First-principles data

monoclinic HfO2 (P21/c), interstitial W, in its lowest form at each charge; DD-r2SCAN (remark: the spin is unsure; not checked against measurements); relaxation volume of the defect with charge 0: 13.7 Å3; rate of change of formation energy with (001) in-plane biaxial tensile strain at charge 0: -233 meV/%; strain derivative of the defect formation energy under uniaxial tension along [100], charge state 0: -129 meV/%
alpha-Al2O3 (R-3c), interstitial Hf, in the lowest form on its migration path; hybrid DFT (HSE06) (remark: not checked against measurements); relaxation volume (charge state +2, electron reservoir at the VBM): 28.5 Å3; relaxation volume at charge +2, Fermi level at the bottom of the conduction band: 44.9 Å3
ZrSiO$_4$ (#141), H at an interstitial site next to an Y-on-Zr substitution (H$_\text{i}$–Y$_\text{Zr}$), in its lowest form at each charge; DFT (r2SCAN) (remark: not checked against measurements); relaxation volume of the defect with charge 0: 9.8 Å3; rate of change of formation energy with (001) in-plane biaxial tensile strain at charge 0: -201 meV/%; lowest slope of formation energy vs. tensile strain among defect orientations, uniaxial stress along [100], charge 0: -128 meV/%; maximum ∂E$_{form}$/∂ε over orientations, uniaxial tension along [100] with lateral relaxation, charge state 0: -64 meV/%
GaN, F at an interstitial site next to a Fe-on-Ga substitution (F$_\text{i}$–Fe$_\text{Ga}$), in its lowest form at each charge; DFT (r2SCAN) (remark: not checked against measurements); relaxation volume (charge state -1, electron reservoir at the VBM): 9.2 Å3; relaxation volume at charge -1, Fermi level at the bottom of the conduction band: 3.5 Å3; slope of defect formation energy vs. (001) biaxial tensile strain, charge state -1, Fermi level at VBM: -146 meV/%; minimum ∂E$_{form}$/∂ε over orientations, uniaxial tension along [100] with lateral relaxation, charge state -1, Fermi level at E$_v$: -51 meV/%; max. dE_f/dε over orientations (uniaxial stress ∥ [100], tensile ε > 0, q = -1, E$_F$ = E$_{VBM}$): -46 meV/%
rutile SnO$_2$ (#136), Au at an interstitial site (Au$_\text{i}$), in the lowest form on its migration path; DFT-PBEsol (remark: not checked against measurements); relaxation volume (charge state +3, electron reservoir at the VBM): 17.1 Å3; relaxation volume at charge +3, Fermi level at the bottom of the conduction band: 42.8 Å3
Al$_3$Ti (#139), V_Ti–Ar complex, Ar next to 12 Al; DFT (r2SCAN) (remark: rough, from a coarse k-mesh); defect relaxation volume: 16.3 Å3
wurtzite AlN (P63mc), Ge on Al's site next to Li on Al's site, in its lowest form at each charge; DD-r2SCAN (remark: the spin is unsure; not checked against measurements); relaxation volume (charge state +1, electron reservoir at the VBM): 4.8 Å3; relaxation volume at charge +1, Fermi level at the bottom of the conduction band: 11.8 Å3; slope of defect formation energy vs. (001) biaxial tensile strain, charge state +1, Fermi level at VBM: -12 meV/%; minimum ∂E$_{form}$/∂ε over orientations, uniaxial tension along [100] with lateral relaxation, charge state +1, Fermi level at E$_v$: -22 meV/%; max. dE_f/dε over orientations (uniaxial stress ∥ [100], tensile ε > 0, q = +1, E$_F$ = E$_{VBM}$): 14 meV/%
cubic Y2O3 (Ia-3), Ge on Y's site next to Ge on Y's site, in its lowest form at each charge; hybrid DFT (HSE06) (remark: not checked against measurements); relaxation volume (charge state +2, electron reservoir at the VBM): -19.7 Å3; relaxation volume at charge +2, Fermi level at the bottom of the conduction band: -10.5 Å3; biaxial strain coefficient of the defect formation energy ((001) plane, tensile positive), lowest value over all orientations, charge state +2, Fermi energy at the valence-band edge: 102 meV/%; maximum dE_f/dε over defect orientations for biaxial tensile strain in the (001) plane, q = +2, E$_F$ at the VBM: 258 meV/%; minimum ∂E$_{form}$/∂ε over orientations, uniaxial tension along [110] with lateral relaxation, charge state +2, Fermi level at E$_v$: -14 meV/%; max. dE_f/dε over orientations (uniaxial stress ∥ [110], tensile ε > 0, q = +2, E$_F$ = E$_{VBM}$): 117 meV/%
ZrN (#225), P at an interstitial site (P$_\text{i}$), most stable site, P takes a site of N and pushes that atom out, P next to 1 N, host N displaced off the lattice sites; DFT (r2SCAN) (remark: rough, from a coarse k-mesh); defect relaxation volume: 20.9 Å3
Al$_3$Nb (#139), Cl at an interstitial site (Cl$_\text{i}$), another low site, Cl next to 3 Al and 2 Nb, 1.35 Å from the nearest ideal Al site; DFT (r2SCAN) (remark: rough, from a coarse k-mesh); defect relaxation volume: 26.5 Å3
InP, H at an interstitial site next to a Se-on-P substitution (H$_\text{i}$–Se$_\text{P}$), in its lowest form at each charge; DD-r2SCAN; relaxation volume of the defect with charge 0: 10.3 Å3; rate of change of formation energy with (001) in-plane biaxial tensile strain at charge 0: -42 meV/%; lowest slope of formation energy vs. tensile strain among defect orientations, uniaxial stress along [110], charge 0: -21 meV/%; maximum ∂E$_{form}$/∂ε over orientations, uniaxial tension along [110] with lateral relaxation, charge state 0: -20 meV/%
GaP, Zn-on-Ga substitution next to a Si-on-Ga substitution (Zn$_\text{Ga}$–Si$_\text{Ga}$), in its lowest form at each charge; DFT (r2SCAN) (remark: not checked against measurements); relaxation volume of the defect with charge 0: -4.8 Å3; lowest (most negative or least positive) strain derivative of the formation energy among defect orientations, (001) biaxial tension, q = 0: 27 meV/%; biaxial strain coefficient of the defect formation energy ((001) plane, tensile positive), highest value over all orientations, charge state 0: 32 meV/%; lowest slope of formation energy vs. tensile strain among defect orientations, uniaxial stress along [110], charge 0: 13 meV/%; maximum ∂E$_{form}$/∂ε over orientations, uniaxial tension along [110] with lateral relaxation, charge state 0: 15 meV/%
zircon-type HfSiO$_4$, As at an interstitial site (As$_\text{i}$), in the lowest form on its migration path; DFT (r2SCAN) (remark: a rival form or path lies close; not checked against measurements); relaxation volume (charge state +3, electron reservoir at the VBM): 17.4 Å3; relaxation volume at charge +3, Fermi level at the bottom of the conduction band: 29.3 Å3
MgO, Sc-on-Mg substitution next to a B-on-Mg substitution (Sc$_\text{Mg}$–B$_\text{Mg}$), in its lowest form at each charge; DFT (r2SCAN) (remark: not checked against measurements); relaxation volume of the defect with charge 0: 10.6 Å3; lowest (most negative or least positive) strain derivative of the formation energy among defect orientations, (001) biaxial tension, q = 0: -197 meV/%; biaxial strain coefficient of the defect formation energy ((001) plane, tensile positive), highest value over all orientations, charge state 0: -77 meV/%; lowest slope of formation energy vs. tensile strain among defect orientations, uniaxial stress along [110], charge 0: -169 meV/%; maximum ∂E$_{form}$/∂ε over orientations, uniaxial tension along [110] with lateral relaxation, charge state 0: 17 meV/%
cubic TaC, Ta vacancy next to an Au-on-Ta substitution (V$_\text{Ta}$–Au$_\text{Ta}$), in the lowest form on its migration path; DFT (r2SCAN) (remark: a rival form or path lies close; not checked against measurements); defect relaxation volume: 5.7 Å3
CuAu-I ordered In$_{0.5}$Ga$_{0.5}$As, Zn-on-Ga substitution (Zn$_\text{Ga}$), an ordered alloy, in its lowest form at each charge; DD-r2SCAN (remark: not checked against measurements); relaxation volume (charge state -1, electron reservoir at the VBM): -1.1 Å3; relaxation volume at charge -1, Fermi level at the bottom of the conduction band: -17.1 Å3; slope of defect formation energy vs. (001) biaxial tensile strain, charge state -1, Fermi level at VBM: 32 meV/%; sensitivity of the formation energy to tensile strain along [100] of the tetragonal unit cell with transverse directions stress-free, charge state -1, E$_F$ = VBM: 16 meV/%
diamond (C), nitrogen-vacancy (NV) center (V$_\text{C}$–N$_\text{C}$), in the lowest form on its migration path; DFT (r2SCAN) (remark: a rival form or path lies close; this method missed its lab check); relaxation volume (charge state -1, electron reservoir at the VBM): 0.0 Å3; relaxation volume at charge -1, Fermi level at the bottom of the conduction band: -0.9 Å3
Si, F at an interstitial site next to a substitutional Au impurity (F$_\text{i}$–Au$_\text{Si}$), in its lowest form at each charge; DFT (r2SCAN); relaxation volume (charge state -1, electron reservoir at the VBM): 15.6 Å3; relaxation volume at charge -1, Fermi level at the bottom of the conduction band: 18.4 Å3; biaxial strain coefficient of the defect formation energy ((001) plane, tensile positive), lowest value over all orientations, charge state -1, Fermi energy at the valence-band edge: -123 meV/%; maximum dE_f/dε over defect orientations for biaxial tensile strain in the (001) plane, q = -1, E$_F$ at the VBM: -118 meV/%; minimum ∂E$_{form}$/∂ε over orientations, uniaxial tension along [110] with lateral relaxation, charge state -1, Fermi level at E$_v$: -122 meV/%; max. dE_f/dε over orientations (uniaxial stress ∥ [110], tensile ε > 0, q = -1, E$_F$ = E$_{VBM}$): 11 meV/%
m-ZrO$_2$, interstitial O next to a Nb-on-Zr substitution (O$_\text{i}$–Nb$_\text{Zr}$), in its lowest form at each charge; DFT (r2SCAN) (remark: not checked against measurements); relaxation volume (charge state -1, electron reservoir at the VBM): -2.1 Å3; relaxation volume at charge -1, Fermi level at the bottom of the conduction band: -2.2 Å3; slope of defect formation energy vs. (001) biaxial tensile strain, charge state -1, Fermi level at VBM: 106 meV/%; strain derivative of the defect formation energy under uniaxial tension along [100], charge state -1, Fermi level at the VBM: 47 meV/%